DFT results

Formula & Case & Method & Remark & Result \\
\hline
lone copper adatom on otherwise adsorbate-free β-Mo$_{2}$N(001) & unreacted with the surface & r²SCAN+rVV10 & this method missed its lab check; the slab's magnetism may be an artefact & adatom binding energy E$_{b}$, free-atom reference (positive = bound) 3.54 eV \\
the gas-phase reaction SeH(NEt2) → Se + HNEt2 & - & r²SCAN-D4//PBE0-D3(BJ) & not checked against measurements; the saddle lies below the separated products; the products need a change of spin & ΔH‡_298K for a single step 123.8 kJ/mol \\
amorphous oxide with a metal composition of In:Ga:Zn = 2:1:2 & In atom (neighbours O at 2.04, 2.13, 2.14, 2.17 and 2.33 Å; nearest metal Ga at 3.22 Å; 5.02 Å from the defect) at an O vacancy (charge +1; the missing O was bonded to 1 In and 2 Ga; nearest metals Ga at 1.7 Å, Ga at 1.9 Å, In at 2.6 Å, Ga at 3.1 Å and Zn at 3.4 Å) & HSE06 on r²SCAN geometries & not checked against measurements; a learned potential made the glass; this method's Ga and In couplings were 30 to 70% too small in two measured radicals; the isotropic part lacks core polarization; this form is never the stable one in HSE06 & isotropic ¹¹⁵In HFCC 56.8 MHz; ¹¹⁵In HFCC (smallest-magnitude principal component) 53.4 MHz; ¹¹⁵In hyperfine coupling tensor principal component (intermediate in magnitude) 53.4 MHz; principal hyperfine parameter A$_{ii}$ of ¹¹⁵In (largest in magnitude) 63.5 MHz \\
substitutional tungsten at the Hf site in the 180° polarization domain wall lying on (010) in Pca2_1 HfO$_{2}$ & tetragonal mode preserved across the wall, polar layers in registry, charge state +2, defect at (0, 0, 0) in the nonpolar parent cell, one defect per 53 Å² of wall, wall motion with O remaining inside its cation tetrahedron & PBEsol on r²SCAN+rVV10 geometries & not checked against measurements & domain-wall motion barrier without the defect, for the same wall area 0.234 eV \\